| Crystal | System | Theory | Remark | Result |
|---|---|---|---|---|
| interstitial H near the interface of pseudomorphic Si0.5Ge0.5 on Si(001) | 1.4 Å into Si0.5Ge0.5 from interface 1, bonded to 1 Ge + 1 Si at charge +1 and to 1 Si at charge -1 | DFT-HSE06 | one site in one model; its depth differs with its charge | total spin magnetization in charge state +1 0.00 Bohr magnetons; distance from the H atom to its nearest bonded neighbor, Si, in the +1 charge state 1.555 Å; IAO charge of the H atom, charge state +1 -0.12 e |
| free-standing h-BN monolayer with one N vacancy and one Si atom on its surface | TS geometry for translocation, relaxed defect not the same on both sides, one termed the upper side | HSE06-D3(BJ) on r²SCAN+rVV10 geometries | - | total m_spin 1 Bohr magnetons; calculated electronic bandgap at the Gamma point (periodic sheet, 71 atoms) 1.79 eV |
| interstitial C near the interface of SiO2 on the polar faces of 4H-SiC | 0.5 Å into the 4H-SiC from interface 1, the Si face, (0001), of 4H-SiC against SiO2, bonded to 2 C + 1 Si at charge +2, bonded to 1 C + 3 Si at charge -2 | DFT-HSE06 | one site in one model; its depth differs with its charge | total spin magnetization in charge state -2 0.00 Bohr magnetons; shortest bond distance from the C atom, to a neighboring C, charge state -2 1.569 Å; IAO charge of the C atom, charge state -2 -0.98 e |
| an N vacancy near the interface of Al2O3 on GaN(0001) | 6.1 Å into the GaN from interface 2, the N face, (000-1), of GaN against Al2O3, at a site bonded to 4 Ga | DFT-HSE06 | one site in one model | total spin magnetization in charge state +3 0.00 Bohr magnetons; R_min(Ga-Ga) across the vacancy (charge +3) 3.86 Å |
| N substituting for O, with F added, near the a-Al2O3/a-InGaZnO4 interface | 6.5 Å from interface 1 on the amorphous InGaZnO4 side | DFT-HSE06 | one site in one model | total spin magnetization in charge state -2 0.00 Bohr magnetons |
| an adatom of Au on the S face on free-standing monolayer WSSe (Janus 2H) | - | DFT-HSE06 | such sites, shapes and spins missed their lab check | total magnetic moment (spin only) in charge state +1 0.0 Bohr magnetons; minimum Au–S distance for defect charge +1 2.26 Å; height of the Au atom above the outermost atomic plane (q = +1) 2.20 Å; Bader charge on Au (q = +1) 0.33 e; total magnetic moment (spin only) in charge state 0 1 Bohr magnetons; minimum Au–S distance for defect charge 0 2.39 Å |
| O vacancy near the amorphous Al2O3/amorphous InGaZn4O7 interface | 4.1 Å deep in the a-Al2O3 layer measured from interface 1, bonded to 3 Al | DFT-HSE06 | one site in one model; the defect moves or rebonds away from this site | total spin magnetization in charge state +2 0.00 Bohr magnetons; R_min(Al-Al) across the vacancy (charge +2) 2.67 Å |
| interstitial H near the interface of orthorhombic Hf0.5Zr0.5O2(100) on amorphous Al2O3 | 2.5 Å into the amorphous Al2O3 from interface 2, bonded to 1 O at charge +1, bonded to 2 Al at charge -1 | DFT-HSE06 | one site in one model | total spin magnetization in charge state +1 0.00 Bohr magnetons; distance from the H atom to its nearest bonded neighbor, O, in the +1 charge state 0.984 Å; IAO charge of the H atom, charge state +1 0.38 e |
| lone O2 molecule on a substrate-free, pristine SiO2 sheet with the hexagonal bilayer structure | physically adsorbed | RPBE-D3(0) on r²SCAN+rVV10 geometries | - | total m_spin 2 Bohr magnetons |
| an O vacancy with added N near the interface of amorphous SiO2 on amorphous InGaZnO4 | 3.3 Å into the amorphous InGaZnO4 from interface 1 | DFT-HSE06 | one site in one model; the passivant doesn't stay bonded at the defect; its depth differs with its charge | total spin magnetization in charge state +4 1 Bohr magnetons; distance from the N atom to its nearest bonded neighbor, O, in the +4 charge state 1.342 Å; IAO charge of the N atom, charge state +4 0.09 e; largest atomic Hirshfeld spin population, on N, charge state +4 0.62 Bohr magnetons |
| La substituting for Mo in free-standing monolayer 2H-MoS2 | - | DFT-HSE06 | the spin is unsure; such sites, shapes and spins missed their lab check | total magnetic moment (spin only) in charge state +1 2 Bohr magnetons |
| freestanding 2H-phase WS2 monolayer with one W atom replaced by Nb under 2% in-plane biaxial tension | - | DFT-HSE06 | such sites, shapes and spins missed their lab check | total magnetic moment (spin only) in charge state -1 0.0 Bohr magnetons; minimum Nb–S distance for defect charge -1 2.46 Å; Bader charge on Nb (q = -1) 1.70 e |
| interstitial H defect in the near-interface region of a HfO2/SiO2/Si0.75Ge0.25(001) stack with the Si0.75Ge0.25 strained to match Si | 1.6 Å into the amorphous SiO2 from interface 4, the lower (001) face of Si0.75Ge0.25 against SiO2, bonded to 1 O at charge +1, bonded to 1 Si at charge -1 | DFT-HSE06 | one site in one model | total spin magnetization in charge state +1 0.00 Bohr magnetons; distance from the H atom to its nearest bonded neighbor, O, in the +1 charge state 0.976 Å; IAO charge of the H atom, charge state +1 0.44 e |
| interstitial H near the interface of Al2O3 on Al0.25Ga0.75N(0001) | 3.8 Å into the amorphous Al2O3 from interface 1, the Ga face, (0001), of Al0.25Ga0.75N against Al2O3, bonded to 1 O at charge +1, bonded to 2 Al at charge -1 | DFT-HSE06 | one site in one model; its depth differs with its charge | total spin magnetization in charge state +1 0.00 Bohr magnetons; distance from the H atom to its nearest bonded neighbor, O, in the +1 charge state 0.955 Å; IAO charge of the H atom, charge state +1 0.38 e |
| an O vacancy with added F near the interface of amorphous HfO2 on amorphous In3GaZn2O8 | 2.9 Å into the amorphous In3GaZn2O8 from interface 1 | DFT-HSE06 | one site in one model | total spin magnetization in charge state +1 0.00 Bohr magnetons; distance from the F atom to its nearest bonded neighbor, In, in the +1 charge state 2.133 Å; IAO charge of the F atom, charge state +1 -0.49 e |
| an O vacancy with added H near the interface of amorphous Al2O3 on amorphous In3GaZn2O8 | 0.4 Å into the amorphous Al2O3 from interface 1 | DFT-HSE06 | one site in one model; the passivant doesn't stay bonded at the defect; its depth differs with its charge | total spin magnetization in charge state +3 0.00 Bohr magnetons; distance from the H atom to its nearest bonded neighbor, O, in the +3 charge state 0.971 Å; IAO charge of the H atom, charge state +3 0.40 e |
| Au substituting for Mo in free-standing monolayer 2H-MoSe2 | - | DFT-HSE06 | may be a broken-symmetry spin state; such sites, shapes and spins missed their lab check | total magnetic moment (spin only) in charge state -2 1 Bohr magnetons |
| an O vacancy with added F near the interface of amorphous Al2O3 on bixbyite In2O3(001) | 1.2 Å into the amorphous Al2O3 from interface 1 | DFT-HSE06 | one site in one model | total spin magnetization in charge state +1 0.00 Bohr magnetons; distance from the F atom to its nearest bonded neighbor, Al, in the +1 charge state 1.732 Å; IAO charge of the F atom, charge state +1 -0.54 e |
| free-standing h-BN monolayer with one N vacancy and one S atom on its surface | the relaxed defect's two sides differ, and one is called the upper, where it lands from below | rev-vdW-DF2 on r²SCAN+rVV10 geometries | - | total m_spin 1 Bohr magnetons |
| O vacancy near an interface of the HfO2/SiO2/Si(001) stack | 0.2 Å into the Si from interface 4, the lower (001) face of Si against SiO2, at a site bonded to 2 Si | DFT-HSE06 | one site in one model | total spin magnetization in charge state 0 0.00 Bohr magnetons; R_min(Si-Si) across the vacancy (charge 0) 2.54 Å |
| Bi_Ga in free-standing monolayer GaS | - | DFT-HSE06 | such sites, shapes and spins missed their lab check | total magnetic moment (spin only) in charge state 0 0.0 Bohr magnetons; minimum Bi–S distance for defect charge 0 2.67 Å; Bader charge on Bi (q = 0) 0.95 e; total magnetic moment (spin only) in charge state -1 1 Bohr magnetons; minimum Bi–S distance for defect charge -1 2.71 Å; Bader charge on Bi (q = -1) 0.65 e |
| interstitial H near the interface of pseudomorphic Si on Si0.75Ge0.25(001) | 8.2 Å into the Si0.75Ge0.25 from interface 1, bonded to 2 Si at charge +1, bonded to 1 Si at charge -1 | DFT-HSE06 | one site in one model | total spin magnetization in charge state -1 0.00 Bohr magnetons; distance from the H atom to its nearest bonded neighbor, Si, in the -1 charge state 1.668 Å; IAO charge of the H atom, charge state -1 -0.23 e |
| interstitial-type O defect near the boundary of non-crystalline Al2O3 on non-crystalline InGa3Zn2O8 | 0.9 Å into the amorphous InGa3Zn2O8 from interface 2, bonded to 1 Al + 1 Ga + 1 O at charge +2, bonded to 1 Ga + 1 In + 1 Zn at charge -2 | DFT-HSE06 | one site in one model | total spin magnetization in charge state +1 1 Bohr magnetons; distance from the O atom to its nearest bonded neighbor, Al, in the +1 charge state 1.835 Å; IAO charge of the O atom, charge state +1 -0.76 e; largest atomic Hirshfeld spin population, on O, charge state +1 0.68 Bohr magnetons |
| SiO2 on Si(001) | Si dangling bond (backed by three Si, a model of the Pb1 centre) with added F near the interface, 0.7 Å into the Si from interface 2 | DFT-HSE06 | one site in one model | total spin magnetization in charge state 0 0.00 Bohr magnetons; distance from the F atom to its nearest bonded neighbor, Si, in the 0 charge state 1.609 Å; IAO charge of the F atom, charge state 0 -0.54 e |
| one H2 molecule on free-standing monolayer h-BN with a single N vacancy | the relaxed defect's two sides differ, and one is called the upper, in its physisorption well on the upper side | rev-vdW-DF2 on r²SCAN+rVV10 geometries | the molecule can also react with the sheet | total m_spin 1 Bohr magnetons |
| F adatom on freestanding 1L b-Sb (buckled antimonene) | - | DFT-HSE06 | such sites, shapes and spins missed their lab check | total magnetic moment (spin only) in charge state +1 0.0 Bohr magnetons; minimum F–Sb distance for defect charge +1 1.92 Å; height of the F atom above the outermost atomic plane (q = +1) 1.03 Å; Bader charge on F (q = +1) -0.72 e; total magnetic moment (spin only) in charge state 0 1 Bohr magnetons; minimum F–Sb distance for defect charge 0 1.98 Å |
| a vacancy of Se in free-standing monolayer GeSe (puckered) | - | DFT-HSE06 | such sites, shapes and spins missed their lab check | total magnetic moment (spin only) in charge state +2 0.0 Bohr magnetons; total magnetic moment (spin only) in charge state +1 1 Bohr magnetons; total magnetic moment (spin only) in charge state 0 0.0 Bohr magnetons; total magnetic moment (spin only) in charge state -1 1 Bohr magnetons; total magnetic moment (spin only) in charge state -2 0.0 Bohr magnetons |
| freestanding monolayer 2H-MoTe2 with O2 at the Te site | - | DFT-HSE06 | the spin is unsure; may be a broken-symmetry spin state; such sites, shapes and spins missed their lab check | total magnetic moment (spin only) in charge state -2 2 Bohr magnetons |
| V_N near the Si4O5N2/Si(001) interface | 1.0 Å deep in the a-Si4O5N2 layer measured from interface 2, bonded to 3 Si | DFT-HSE06 | one site in one model; the defect moves or rebonds away from this site | total spin magnetization in charge state +1 0.00 Bohr magnetons; R_min(Si-Si) across the vacancy (charge +1) 2.85 Å |
| V_N near the Si3N4/Si(001) interface | 3.3 Å deep in the a-Si3N4 layer measured from interface 2, bonded to 3 Si | DFT-HSE06 | one site in one model | total spin magnetization in charge state 0 1 Bohr magnetons; R_min(Si-Si) across the vacancy (charge 0) 2.40 Å; largest atomic Hirshfeld spin population, on Si, charge state 0 0.38 Bohr magnetons |
| near-interfacial V_O defect containing 2 added H atoms, a-HfO2 on a-InGa3Zn2O8 | 5.8 Å from interface 1 on the amorphous HfO2 side | DFT-HSE06 | one site in one model | total spin magnetization in charge state +2 0.00 Bohr magnetons |
| one extra K atom in amorphous SiC:H containing 42% H | total cell charge +1, mean over cells of the lowest-energy site | DFT-r2SCAN | the glass is a bond-switching model | N↑ − N↓ 0 Bohr magnetons |